Computed values

r2SCAN+rVV10 run on melt-quenched amorphous SiC1.273 (mass density 2.352 g cm⁻³) (remark: a learned potential made the glass) finished: harmonic phonon specific heat at 500 K = 1.04 J g⁻¹ K⁻¹, harmonic phonon specific heat at 600 K = 1.11 J g⁻¹ K⁻¹
DFT (r2SCAN) run on amorphous cobalt-boron-phosphorus (61 at.% Co, 20 at.% B and 19 at.% P) (remark: a learned potential made the glass) finished: harmonic phonon specific heat at 100 K = 0.214 J g⁻¹ K⁻¹, harmonic phonon specific heat at 150 K = 0.322 J g⁻¹ K⁻¹, harmonic phonon specific heat at 200 K = 0.393 J g⁻¹ K⁻¹, harmonic phonon specific heat at 250 K = 0.439 J g⁻¹ K⁻¹, harmonic phonon specific heat at 300 K = 0.470 J g⁻¹ K⁻¹, harmonic phonon specific heat at 400 K = 0.507 J g⁻¹ K⁻¹
r2SCAN+rVV10 run on melt-quenched amorphous SiC3N0.762 (mass density 2.196 g cm⁻³) (remark: a learned potential made the glass) finished: harmonic phonon specific heat at 500 K = 1.12 J g⁻¹ K⁻¹, harmonic phonon specific heat at 600 K = 1.22 J g⁻¹ K⁻¹
r2SCAN+rVV10 run on melt-quenched amorphous Si:H (57 at.% Si and 43 at.% H, mass density 1.873 g cm⁻³) (remark: a learned potential made the glass) finished: harmonic phonon specific heat at 100 K = 0.342 J g⁻¹ K⁻¹, harmonic phonon specific heat at 150 K = 0.527 J g⁻¹ K⁻¹, harmonic phonon specific heat at 200 K = 0.690 J g⁻¹ K⁻¹, harmonic phonon specific heat at 250 K = 0.820 J g⁻¹ K⁻¹, harmonic phonon specific heat at 300 K = 0.919 J g⁻¹ K⁻¹, harmonic phonon specific heat at 400 K = 1.06 J g⁻¹ K⁻¹
r2SCAN+rVV10 run on amorphous La49Al23Zr16Sc12 oxide (remark: a learned potential made the glass) finished: harmonic phonon specific heat at 100 K = 0.184 J g⁻¹ K⁻¹, harmonic phonon specific heat at 150 K = 0.273 J g⁻¹ K⁻¹, harmonic phonon specific heat at 200 K = 0.339 J g⁻¹ K⁻¹, harmonic phonon specific heat at 250 K = 0.386 J g⁻¹ K⁻¹, harmonic phonon specific heat at 300 K = 0.420 J g⁻¹ K⁻¹, harmonic phonon specific heat at 400 K = 0.463 J g⁻¹ K⁻¹
r2SCAN+rVV10 run on melt-quenched amorphous In26.4Sn11.3O62.3 (remark: a learned potential made the glass) finished: harmonic phonon specific heat at 500 K = 0.421 J g⁻¹ K⁻¹, harmonic phonon specific heat at 600 K = 0.433 J g⁻¹ K⁻¹
r2SCAN+rVV10 run on melt-quenched amorphous silicon-carbon-oxygen (71 at.% Si, 23 at.% C and 6 at.% O, mass density 2.424 g cm⁻³) (remark: a learned potential made the glass) finished: harmonic phonon specific heat at 500 K = 0.911 J g⁻¹ K⁻¹, harmonic phonon specific heat at 600 K = 0.950 J g⁻¹ K⁻¹
r2SCAN+rVV10 run on melt-quenched amorphous Hf30.7La3.8O62.2N3.3 (remark: a learned potential made the glass) finished: harmonic phonon specific heat at 100 K = 0.118 J g⁻¹ K⁻¹, harmonic phonon specific heat at 150 K = 0.173 J g⁻¹ K⁻¹, harmonic phonon specific heat at 200 K = 0.216 J g⁻¹ K⁻¹, harmonic phonon specific heat at 250 K = 0.248 J g⁻¹ K⁻¹, harmonic phonon specific heat at 300 K = 0.271 J g⁻¹ K⁻¹, harmonic phonon specific heat at 400 K = 0.301 J g⁻¹ K⁻¹
r2SCAN+rVV10 run on melt-quenched amorphous germanium-arsenic-selenium (35 at.% Ge, 28 at.% As and 37 at.% Se) (remark: a learned potential made the glass) finished: harmonic phonon specific heat at 100 K = 0.223 J g⁻¹ K⁻¹, harmonic phonon specific heat at 150 K = 0.270 J g⁻¹ K⁻¹, harmonic phonon specific heat at 200 K = 0.293 J g⁻¹ K⁻¹, harmonic phonon specific heat at 250 K = 0.305 J g⁻¹ K⁻¹, harmonic phonon specific heat at 300 K = 0.312 J g⁻¹ K⁻¹, harmonic phonon specific heat at 400 K = 0.320 J g⁻¹ K⁻¹
r2SCAN+rVV10 run on melt-quenched amorphous arsenic-selenium-sulfur (7 at.% As, 24 at.% Se and 69 at.% S) (remark: a learned potential made the glass) finished: harmonic phonon specific heat at 100 K = 0.310 J g⁻¹ K⁻¹, harmonic phonon specific heat at 150 K = 0.386 J g⁻¹ K⁻¹, harmonic phonon specific heat at 200 K = 0.434 J g⁻¹ K⁻¹, harmonic phonon specific heat at 250 K = 0.464 J g⁻¹ K⁻¹, harmonic phonon specific heat at 300 K = 0.483 J g⁻¹ K⁻¹, harmonic phonon specific heat at 400 K = 0.505 J g⁻¹ K⁻¹
r2SCAN+rVV10 run on melt-quenched amorphous gallium-germanium-selenium-sulfur (23 at.% Ga, 10 at.% Ge, 54 at.% Se and 13 at.% S) (remark: a learned potential made the glass) finished: harmonic phonon specific heat at 100 K = 0.227 J g⁻¹ K⁻¹, harmonic phonon specific heat at 150 K = 0.280 J g⁻¹ K⁻¹, harmonic phonon specific heat at 200 K = 0.308 J g⁻¹ K⁻¹, harmonic phonon specific heat at 250 K = 0.323 J g⁻¹ K⁻¹, harmonic phonon specific heat at 300 K = 0.332 J g⁻¹ K⁻¹, harmonic phonon specific heat at 400 K = 0.342 J g⁻¹ K⁻¹
r2SCAN+rVV10 run on amorphous Ge27As20Te53 (remark: a learned potential made the glass) finished: harmonic phonon specific heat at 500 K = 0.241 J g⁻¹ K⁻¹, harmonic phonon specific heat at 600 K = 0.242 J g⁻¹ K⁻¹
r2SCAN+rVV10 run on melt-quenched amorphous Hf20.8Zr17.7O30.8N30.8 (remark: a learned potential made the glass) finished: harmonic phonon specific heat at 100 K = 0.126 J g⁻¹ K⁻¹, harmonic phonon specific heat at 150 K = 0.188 J g⁻¹ K⁻¹, harmonic phonon specific heat at 200 K = 0.238 J g⁻¹ K⁻¹, harmonic phonon specific heat at 250 K = 0.275 J g⁻¹ K⁻¹, harmonic phonon specific heat at 300 K = 0.302 J g⁻¹ K⁻¹, harmonic phonon specific heat at 400 K = 0.337 J g⁻¹ K⁻¹
r2SCAN+rVV10 run on melt-quenched amorphous Al33.5Hf2.7Si2.7O61.1 (remark: a learned potential made the glass) finished: harmonic phonon specific heat at 500 K = 0.855 J g⁻¹ K⁻¹, harmonic phonon specific heat at 600 K = 0.900 J g⁻¹ K⁻¹
r2SCAN+rVV10 run on melt-quenched amorphous Ta18.8Ga13.6O67.5 (remark: a learned potential made the glass) finished: harmonic phonon specific heat at 500 K = 0.403 J g⁻¹ K⁻¹, harmonic phonon specific heat at 600 K = 0.418 J g⁻¹ K⁻¹
r2SCAN+rVV10 run on melt-quenched amorphous Si26.8Ti5.4Mg1.7O66.1 (remark: a learned potential made the glass) finished: harmonic phonon specific heat at 100 K = 0.269 J g⁻¹ K⁻¹, harmonic phonon specific heat at 150 K = 0.417 J g⁻¹ K⁻¹, harmonic phonon specific heat at 200 K = 0.539 J g⁻¹ K⁻¹, harmonic phonon specific heat at 250 K = 0.641 J g⁻¹ K⁻¹, harmonic phonon specific heat at 300 K = 0.726 J g⁻¹ K⁻¹, harmonic phonon specific heat at 400 K = 0.854 J g⁻¹ K⁻¹